Simulation summary

With r²SCAN+U, we obtain for Mn₃Fe₂O₈ (manganese iron oxide) [C2/m] a net magnetic moment of 0.08 μB per atom. With HSE06+D3, we obtain for F₃O₂Tl₇ [R3m] a formation energy of -0.97 eV per atom. With r²SCAN+U, we obtain for calcium manganese oxide (CaMnO₃) [R-3] a net magnetic moment of 0.00 μB per atom. With the Bethe-Salpeter equation (on r²SCAN's bands), we obtain for AcCl₃I [P2₁] (gap: HSE06) a binding energy of the lowest singlet exciton by the Bethe-Salpeter equation of 0.980 eV and a height of the lowest singlet exciton above the lowest triplet of 466.1 meV. With r²SCAN+U, we obtain for LiFeF4 [P21212] a computed least direct gap of 3.90 eV. With r²SCAN+U, we obtain for quadruple perovskite CeCu₃Fe₄O₁₂ [Im-3] a density of 6.12 g/cm³, an energy above competing phases of 44 meV/atom and a states at Fermi level of 0.31 per eV per atom. Calculations on BrCa₂Cl₅Cs₂ [I4/mmm] with hybrid DFT (HSE06) yield a computed least direct gap of 6.39 eV. Calculations on Ba₂CuPdO₄ (barium copper palladium oxide) [Amm2] with DFT (r2SCAN) yield a formation energy of -1.81 eV per atom. With an optimally tuned hybrid (PBE-based, with a spin-orbit correction), we obtain for cubic perovskite CsCaF3 [Pm-3m] a computed excess of the least direct gap over the band gap, by the optimally tuned hybrid of 0.00 eV. Calculations on spodiosite-type AsCa₂ClO₄ with DFT (r2SCAN) yield a computed least direct gap of 4.89 eV. With r²SCAN+U, we obtain for beta-tellurium(VI) oxide a density of 6.32 g/cm³. Measurements on it find a density of 5.07 g/cm³. Calculations on Ag₃F₈ (silver fluoride) [P2₁/c] with r²SCANh yield a net magnetic moment of 0.00 μB per atom. Calculations on Mg₂FeMoO₆ (magnesium iron molybdenum oxide) [P1] with r²SCAN+U yield a computed band gap of 0.97 eV. With r²SCAN+rVV10, we obtain for Ba₂HfSe₄ (barium hafnium selenide) [I4/mmm] a volume of 30.8 Å³ per atom. With r²SCAN+U, we obtain for Ba₂CaMoO₆ (barium calcium molybdenum oxide) [C2/m] a density of 5.70 g/cm³ and an energy above competing phases of -49 meV/atom. Calculations on Al₂Ni₄ScSi₂Zr₂ [Immm] with DFT-PBE yield a formation energy of -0.73 eV per atom.